Simulation summary

| Crystal | System | Functional | Remark | Result |
|---|---|---|---|---|
| an O vacancy near the interface of amorphous Al2O3 on amorphous InGaZnO4 | 2.4 Å into the amorphous InGaZnO4 from interface 1, at a site bonded to 2 Ga + 1 Zn | hybrid DFT (HSE06) | one site in one model; this method missed its lab check | isotropic Ga-69 hyperfine coupling of the atom with the most spin (charge state +1) 1170.0 MHz |
| aqueous half-reaction [MoCl3(OH)(H2O)2] + H⁺ + e⁻ ⇌ [MoCl3(H2O)3] | - | PBE0-D3(BJ)/SMD//B3LYP-D4 with no outer waters | the same calculation in ωB97M-V/SMD missed its lab check; the method's mean absolute error on like measurements is 0.38 V | standard reduction potential vs SHE 0.41 V |